Compound & Method & Remark & Energy of the substitutional Cl above the most stable state of Cl there [eV] & Energy of the pair of substitutional Cl and a vacancy on Ru sites above the most stable state of Cl there [eV] & Energy of the Cl interstitial or interstitialcy above the most stable state of Cl there [eV] \\
\hline
Cl diffusion along the symmetric tilt grain boundary of hcp Ru with boundary plane (11$\bar{2}$1) and tilt axis [1$\bar{1}$00] & r2SCAN & this method missed its lab check & 0.00 & 0.65 & 2.72 \\